DFT results

| crystal | symmetry | system | theory | remark | binding energy E_b between the vacancy and the P interstitial (zero-point vibrations omitted, positive if binding is favourable) [eV] | vacancy trapping energy of interstitial phosphorus with zero-point correction (positive when trapping is favorable) [eV] |
|---|---|---|---|---|---|---|
| IrO2 | P42/mnm | P trapped at a vacancy of Ir, P next to 6 O | DFT (r2SCAN) | not checked against measurements | 7.50 | 7.54 |